First-principles data

monoclinic V₂TiTe₆ (C2/m, No. 12)
functional: r2SCAN+rVV10
density of states at the Fermi level: 0.44 per eV per atom

CrCo3P4 (Pm)
functional: DFT (r2SCAN)
density of states at the Fermi level: 0.28 per eV per atom